orthorhombic HfTa3SiC2 (Cmcm) by DFT-PBEsol -> E_f -0.69 eV per atom